SrCu2SiS3Se (space group P1) (+0.8% biaxial strain in the (001) plane) was studied in r2SCAN, where its calculated band-gap energy equals 1.77 eV.
Within HSE06, SiNbC₂ (space group No. 141) (remark: doubtful: it includes the strain energy of another functional's geometry) is found to have an E_f of 0.22 eV atom⁻¹.
Sr₃CeHg₄ (space group No. 229) was studied in LDA, where its net magnetic moment μ equals 0.13 μ_B/atom.
IrPdCuAl (space group No. 216) was studied in PBEsol, where its lowest q = 0 optical phonon frequency ν_opt (minus sign if imaginary) equals 155.6 cm⁻¹, its EPC constant λ equals 0.134 and its mean free path of electrons at 300 K equals 23.62 nm.